Simulation summary

Compound & Case & Method & Remark & Result \\
\hline
amorphous MoO3 with an OH density of 4.1 nm⁻², as a model of native Mo oxide & reaction pyridine → C5H5N(H)* (in which the surface's O-H bond parts, with what it took from the surface in brackets), in-plane cell area 1.46 nm² & r²SCAN+rVV10 & not checked against measurements; one patch of a glass that a learned potential made; other bonds change too & final-state energy with products adsorbed, relative to reactants at infinite separation -1.74 eV \\
dissociation of adsorbed CH3CHC(O)CHC into adsorbed CH3CC(O)CHC and H on Ru(0001) & - & optB88-vdW//rev-vdW-DF2 & not checked against measurements & energy change of the surface reaction, each species adsorbed on its own 0.30 eV \\